Calculated properties

scalar-relativistic r2SCAN predicts that the Ga + Ge system (two neutral atoms in free space) (lowest electronic state found, positive when Ge carries the partial positive charge) has a dipole moment (0.6 Å apart) of 0.08 D, a dipole moment (0.7 Å apart) of 0.16 D, a dipole moment (0.8 Å apart) of 0.06 D, a dipole moment (0.9 Å apart) of -0.11 D, a dipole moment (1 Å apart) of -0.20 D and a dipole moment (1.1 Å apart) of -0.04 D.
scalar-relativistic CCSD(T) gives the Be + W system (two neutral atoms in free space) (lowest-lying state found, unrestricted orbitals) (remark: unlike r2SCAN's) a net number of unpaired spins (0.25 Å apart) of 2, a net number of unpaired spins (0.3 Å apart) of 2 and a net number of unpaired spins (0.35 Å apart) of 2.
r2SCAN gives near-interface O vacancy in SiO₂/GaN(11̄00) (a-SiO₂ side, 5.4 Å from interface 2, site with 2 Si nearest neighbors) (remark: one site in one model; one charge is only metastable; the same calculation in HSE06 missed its lab check) a transition level above valence band of GaN (+1/0) of -0.21 eV.
PBE0-D3(BJ) on r2SCAN+rVV10 geometries gives one CH4 molecule in organosilicate glass (SiCOH) with CH3/Si = 1 (Si₂₂C₂₂O₃₃H₆₆ model) (remark: not checked against measurements; the glass is a bond-switching model; in some cells what the saddle joins is unconfirmed, or the top is approximate, as no saddle converged, or the gas only turns or shifts at the saddle, or a lower path may be missing, or one of the path's saddles is unconfirmed, so the barrier may be too low) a barrier to permeation (highest point of the easiest path through the glass, relative to the free gas, median over 5 cells) of 0.29 eV and a barrier to diffusion (highest point of the easiest path through the glass, relative to the lowest site, median over 5 cells) of 0.56 eV.
DD-r2SCAN predicts that Sc on Hf's site in monoclinic HfO2 (P21/c) (net spin 2 μB at charge +1 and 1 μB at charge 0) (remark: the same atoms are lower as another defect; from an extrapolated curve; such values missed their lab check) has a relaxation energy (charge +1, from the geometry of charge 0) of 1.13 eV and a Huang Rhys factor (charge +1, from the geometry of charge 0) of 32.
ωB97M-V//ωB97X-D3(BJ) gives gaseous Pt(PMe3) (name: (trimethylphosphine)platinum) a change in the cation's energy on relaxing from the neutral's geometry of -0.18 eV.
rev-vdW-DF2 predicts that the reaction CH3CH2CH3* → CH3CH2CH2* + H* on Ni-terminated δ-Ni2Si(100) (axes b < a < c) (remark: not checked against measurements) has a reaction energy (each species adsorbed separately) of 0.39 eV.
HSE06 on r2SCAN+rVV10 geometries gives GaN in the NaCl (B1) structure containing 16.7% zinc and 16.7% titanium on the metal sites (σ = 0, single SQS configuration, Ga₃₂Zn₈Ti₈N₄₈) (remark: the same calculation in r2SCAN+rVV10 missed its lab check) an energy relative to the wurtzite phase of 636.9 meV per formula unit.
scalar-relativistic r2SCAN gives the Si + Fe system (two neutral atoms in free space) (lowest-lying state found, rV(r)/(Z_1Z_2) in atomic units) (remark: not checked against measurements) a screening function (1.1 Å apart) of 0.00705, a screening function (1.2 Å apart) of 0.00473, a screening function (1.3 Å apart) of 0.00305, a screening function (1.4 Å apart) of 0.00185, a screening function (1.5 Å apart) of 0.000965 and a screening function (1.6 Å apart) of 0.000317.
HSE06-D3//r2SCAN+rVV10 predicts that HfCp(NMe2)3 adsorbed on AlN(0001), with NH2 on three in four of the top Al atoms and NH3 on the rest (molecularly adsorbed at 1.00 per nm²) (remark: not checked against measurements; the slab has an unscreened polarization field) has an adsorption energy (negative if bound) of -0.83 eV.
r2SCAN predicts that a free-standing (0001) slab, 1.11 nm thick, of MoP (P6̄m2) (7 atomic planes, Mo termination on each side, ordered N adsorption on the top surface at 5.5 atoms nm⁻²) (remark: not checked against measurements) has an adsorption energy per N atom (against ½ N2, negative if bound, without zero-point energy) of -2.04 eV.
r2SCAN gives Be/Zr co-substituted wurtzite AlN with cation-site fractions of 12.5% Be and 12.5% Zr (σ = 0, monodomain, single SQS configuration, Al₃₆Be₆Zr₆N₄₈) (remark: the same calculation in r2SCAN+rVV10 missed its lab check; linear only in small strains; functionals disagree widely) a piezoelectric constant d33 of 8.5 pm/V and a piezoelectric constant d33,f of a clamped film (along c) of 5.39 pm/V.
r2SCAN + Boltzmann transport with a constant relaxation time predicts that BiPd2O4 (P-1) (r2SCAN structure, axes a < b < c) (remark: this method missed its lab check on Hall coefficients for a constant mean free path; it has a gap, or nearly one, in some functional, so may be no metal; a component's sign depends on the scattering that is assumed; so anisotropic that a polycrystal's value can lie far from the mean) has an ordinary weak-field Hall coefficient at 295 K (negative if electron-like) (averaged over directions) of -28.3 ×10⁻¹⁰ m³/C.
LDA on rescaled PBEsol geometries predicts that the step edge parallel to [11̄0] between (110) terraces of Mo (Im3̄m) (no reconstruction, monolayer-high, from the (3 3 2̄) vicinal surface with 4.7 Å wide terraces) (remark: the same calculation in r2SCAN+rVV10 missed its lab check) has a step formation energy per period of 779 meV and a step formation energy per length of 177.0 meV/Å.
HSE06 predicts that a stack of monoclinic ZrO2(010) between TiN(001) electrodes with 5.5 more O per nm² (heterointerface 2) (remark: one small model of the interface; this method failed its lab check on electron barriers) has a hole barrier from the Fermi level to the oxide's VBM of 3.40 eV.
r2SCAN+rVV10 predicts that the 180° domain wall on (11-20) in wurtzite Al0.083Ga0.917N (the armchair inversion boundary, one random arrangement of 240 sites) has a lattice constant a (of a single domain) of 3.170 Å and a lattice constant c (of a single domain) of 5.160 Å.